bare (10-10) face of beta-Si3N4, surface Si atom (bonded to 3 N, and to Cl of the adsorbate; 0.4 Å above the adsorbate-free surface's top heavy atom) beside reacted SiMe3Cl (split into C3H9Si (on N) and Cl (on Si)), coverage 0.76 × 10¹⁴ cm⁻² | r2SCAN ΔSCF on r2SCAN+rVV10 geometries (remark: its lab check passed, but had no case like this; other products may be lower) | Si 2p3/2 core-level binding energy (CLBE, from the surface's pre-adsorption vacuum level, aligned to one measured peak): 108.04 eV | ΔEB(Si 2p3/2) relative to the substrate line: 0.65 eV | Si 2p3/2 initial-state shift vs. the substrate line: 0.55 eV | final-state component of the Si 2p3/2 CLS (referenced to the substrate line): 0.10 eV
hydroxylated monoclinic HfO2(-111), with 2.3 terminal OH and 2.3 bridging OH per nm², Si atom (bonded to 4 Br, and to 2 O of the surface) of intact adsorbed SiBr4, coverage 0.76 per nm² | r2SCAN ΔSCF on r2SCAN+rVV10 geometries (remark: its lab check passed, but had no case like this; partly dissociated, with a bond stretched by over 18%; at best metastable, as a reacted form is lower) | Si 2p3/2 core-level binding energy (CLBE, from the surface's pre-adsorption vacuum level, aligned to one measured peak): 107.83 eV
Si0.5Ge0.5(100)-(2×1) with the dangling bond of every dimer atom saturated by one H, surface Si atom (bonded to 3 Ge, and to W of the adsorbate; 0.1 Å below the adsorbate-free surface's top heavy atom) beside the adsorbed product of the step Si-H* + WF6 → Si-WF5* + HF, coverage 0.82 × 10¹⁴ cm⁻² | r2SCAN ΔSCF on r2SCAN+rVV10 geometries (remark: its lab check passed, but had no case like this; one random arrangement of the alloy; the product may have lower forms; less sure, as electrons probably drifted into a level that the hole pulls down) | Si 2p3/2 core-level binding energy (CLBE, from the surface's pre-adsorption vacuum level, aligned to one measured peak): 104.05 eV | ΔEB(Si 2p3/2) relative to the substrate line: 0.10 eV | final-state component of the Si 2p3/2 CLS (referenced to the substrate line): 0.03 eV
α-cristobalite SiO2(101) with 4.9 single silanols per nm², Si atom (in C3H9O4Si; bonded to 2 O and C, and to O of the surface) of the adsorbed product of the step O-SiHMe(OEt)* + O3 → O-SiMe(OEt)(OOOH)* (earlier: SiHMe(OEt)2 binds at O-H and loses OEt as EtOH), coverage 0.61 per nm² | PBEsol ΔSCF on r2SCAN+rVV10 geometries (remark: its lab check passed, but had no case like this; the product may have lower forms) | Si 2p3/2 core-level binding energy (CLBE, from the surface's pre-adsorption vacuum level, aligned to one measured peak): 107.96 eV | ΔEB(Si 2p3/2) relative to the substrate line: -0.44 eV
Si(100)-2×1 surface saturated with H–Si–Si–NH2 dimers, all oriented the same way within a row, surface Si atom (bonded to H and Si, and to 2 O of the adsorbate; 0.8 Å below the adsorbate-free surface's top heavy atom) beside reacted RuO4 (split into ORu (on Si) and 3 × O (on Si)), coverage 0.85 × 10¹⁴ cm⁻² | PBEsol ΔSCF on r2SCAN+rVV10 geometries (remark: its lab check passed, but had no case like this; other products may be lower) | Si 2p3/2 core-level binding energy (CLBE, from the surface's pre-adsorption vacuum level, aligned to one measured peak): 104.90 eV | ΔEB(Si 2p3/2) relative to the substrate line: 1.51 eV